Calculated properties

- La2Si2O7 glass, reaction Si-O + HF → Si-F + H-O of one molecule with one Si-O bond, at one 1.64 Å bond picked for a low product, with the attacked Si bonded to 4 O, and the leaving O to 1 Si and 2 La at angles of 96° and 108° to the bond, with the molecule beside it, before it reacts: r²SCAN+rVV10 (remark: a learned potential made the glass; other bonds change too) QTAIM charge of the attacked Si center 3.21 e, atoms-in-molecules (AIM) net charge of the leaving oxygen -1.52 e, QTAIM charge of the molecule's F atom -0.81 e, Bader charge on the transferred H atom 0.72 e
- Hf2Si2O5N2 glass, reaction Si-O + HCl → Si-Cl + H-O of one molecule with one Si-O bond, in the product, attacked Si[4O] on a representative 1.62 Å bond, leaving O[1Si, 2Hf] at 125° and 126° to the bond: r²SCAN+rVV10 (remark: a learned potential made the glass; other bonds change too; the molecule falls apart with no barrier; the attacked bond doesn't fully break) QTAIM charge of the attacked Si center 3.21 e, atoms-in-molecules (AIM) net charge of the leaving oxygen -1.50 e, QTAIM charge of the molecule's Cl atom -0.70 e, Bader charge on the transferred H atom 0.64 e
- hydrogenated amorphous silicon carbonitride (SiCN:H) with 21% H (modelled as Si46N32C26H28), reaction Si-H + H2 → Si-H + H2 of one molecule with one Si-H bond, at one 1.49 Å bond picked for a low transition state, with the attacked Si bonded to 1 H, 1 N and 2 C, and the leaving H to 1 Si, in the product: r²SCAN+rVV10 (remark: the glass is a bond-switching model) QTAIM charge of the attacked Si center 2.63 e, net atomic charge of the molecule's attacking H from Bader analysis -0.67 e
- a-SiOCN containing 11 at.% H (Si40O40N18C10H14 cell), reaction Si-C + CH3OH → Si-OCH3 + H-C of one molecule with one Si-C bond, at one 1.88 Å bond picked as typical, with the attacked Si bonded to 2 O, 1 N and 1 C, and the leaving C to 2 H and 2 Si at angles of 106°, 106° and 129° to the bond, with the molecule beside it, before it reacts: r²SCAN+rVV10 (remark: the glass is a bond-switching model) QTAIM charge of the attacked Si center 3.10 e, atoms-in-molecules (AIM) net charge of the leaving carbon -1.50 e, QTAIM charge of the molecule's O atom -1.18 e, Bader charge on the transferred H atom 0.62 e
- amorphous hydrogenated silicon with 10 at.% hydrogen content (simulated as H12Si108), reaction Si-H + H2S → Si-SH + H2 of one molecule with one Si-H bond, at one 1.5 Å bond picked for a low transition state, with the attacked Si bonded to 1 H and 3 Si, and the leaving H to 1 Si, in the product: r²SCAN+rVV10 (remark: a learned potential made the glass) QTAIM charge of the attacked Si center 0.45 e, QTAIM charge of the molecule's S atom -0.63 e